Crystal  Method  Remark  ΦBn [eV]  ΦBp [eV]
B3 BeTe (110) with a hexagonal Nd (0001) overlayer  r²SCAN+rVV10 with HSE06 band edges  this method failed a lab check: a barrier's change between two metals on one substrate; 4f levels left out  1.01  1.37